Pd6Ag2Cu3 [R-3m], Cd substituting for Pd (next to 3 Ag and 9 Pd), 5.56% Cd | r²SCAN | density of states within about 0.4 eV of the Fermi energy: 0.547 states/eV per atom